Simulation summary

Calculations on triclinic Al3As4GaIn2Sb2 in No. 1 with HSE yield a volume of 26.6 Å³/atom.

Calculations on orthorhombic Mo4SnV in No. 65 with GGA-PBEsol yield an energy of formation of 0.07 eV/atom.

With DFT-LDA, we obtain for a neutral vacancy on the indium sublattice in orthorhombic InScSe3Zn in No. 63 (cell size N_atoms = 36) a computed widest gap near the Fermi level of 1.069 eV and a computed gap between filled and empty levels of 0.000 eV.

Calculations on Tl substituting for Rb in RbCu2I3 in Pnma (1 in 8) with HSE yield a computed widest gap near the Fermi level of 3.584 eV and a computed gap between filled and empty levels of 3.584 eV.

With SevenNet-l3i5 (machine-learned potential), we obtain for orthorhombic Ca2IrPtSn4 in No. 38 a bulk modulus of 67 GPa.

With r²SCAN, we obtain for a (101)-oriented tetragonal Cr2Mn3V surface in No. 123 (film 8.0 angstroms in thickness) a surface energy of 3.61 J/m2.

With MACE-MPA-0+D3(BJ) (machine-learned potential), we obtain for InRhO3 in Pnma an energy of formation of -1.26 eV/atom.

Calculations on the (10-10) surface of MgZn5Se4Te2 in P31m (6.2 Å film) with HSE yield a surface energy of 0.28 J/m2.

Calculations on a (010)-oriented orthorhombic Ag5BaZn2 surface in No. 71 (film 11.4 angstroms in thickness) with r²SCAN yield a work function of 3.55 eV.

Calculations on cubic ordered Nb3Te0.5S0.5 in No. 200 with M06-SX (remark: doubtful: it includes the strain energy of another functional's geometry) yield an energy of mixing from Nb3Te and Nb3S in the Pm-3n structure of 52.39 meV/atom.

Calculations on a neutral vacancy on the molybdenum sublattice in orthorhombic MoNb2TaW2 in No. 38 (24-atom host supercell, chemical potentials taken from the elemental phases) with DFT-LDA (remark: doubtful: it includes the strain energy of another functional's geometry) yield a defect formation energy of 4.19 eV.

Calculations on Ga substituting for Zn in Sr3Cu2Zn2Sb4 in P-3m1 (1 in 6) with r²SCAN yield a substitution energy of 0.68 eV.

Calculations on a (11-20)-oriented trigonal BaGeIn surface in No. 156 (film 6.8 angstroms in thickness) with mBEEF yield a work function of 3.26 eV.

With r²SCAN, we obtain for a neutral vacancy on the iron sublattice (6-fold site) in rhombohedral Co2Fe in No. 160 (24-site supercell, μ_Fe at the Fe-rich limit) (remark: doubtful: it includes the strain energy of another functional's geometry) a defect formation energy of -0.18 eV.

With r²SCAN, we obtain for a neutral native niobium interstitial in trigonal F6Fr2Nb in No. 164 (27-atom host supercell, chemical potentials taken from the elemental phases) (remark: doubtful: it includes the strain energy of another functional's geometry) a defect formation energy of 4.92 eV.

With rSCAN, we obtain for neutral antisite antimony on the hafnium sublattice in monoclinic Ca2HfSb4Zr in No. 10 (32-atom host supercell, chemical potentials taken from the elemental phases) (remark: doubtful: it includes the strain energy of another functional's geometry) a defect formation energy of 2.36 eV.

Calculations on substitutional bromine on the sulfur site (site 1 of 2) in triclinic B2CS3Zr6 in No. 2 (on 1 of 9 sublattice sites) with HSE12s yield a density of states within about 0.4 eV of the Fermi level of 0.269 states/eV per atom.

With rVV10, we obtain for Mn substituting for Sb (3-fold site) in Sb2AsS2 in C2/m (1 in 12) (remark: doubtful: the average over energy may be far from the value at the Fermi level itself, and can even change the other way) a density of states within about 0.4 eV of the Fermi level of 0.100 states/eV per atom and a spin polarisation near the Fermi level of 38.51 %.

Calculations on PdRh2PtAg2 in C2/m with r²SCAN yield an energy of formation of 0.10 eV/atom.

Calculations on monoclinic Ga12S4SeTe5 in No. 10 with GGA-PBEsol yield a density of 5.956 g/cm³, a mean distance to the nearest neighbour of 2.703 Å, a lattice constant a of 6.778 Å, a lattice constant b of 3.918 Å, a lattice constant c of 17.82 Å and a β of the conventional cell of 97.69 °.

With GGA-PBEsol, we obtain for substitutional niobium on the molybdenum site in trigonal As2MoTa in No. 164 (on 1 of 9 sublattice sites) a density of states within about 0.4 eV of the Fermi level of 0.419 states/eV per atom.

Calculations on rhombohedral AgAl4Cu3O8 in No. 166 with r2SCAN+D4 yield an energy of formation of -2.28 eV/atom.

Calculations on orthorhombic FeIn6Os in No. 31 with GGA-PBEsol yield a median energy of the optical transitions of 2.242 eV and an energy of mixing from OsIn3 and FeIn3 in the P42/mnm structure of 2.707 meV/atom.

With GGA-PBEsol, we obtain for the (11-20) surface of AlSnO3 in P-31m (7.5 Å film) (remark: doubtful: a missing or small moment may come from starting with too little spin, or none) a work function of 3.89 eV.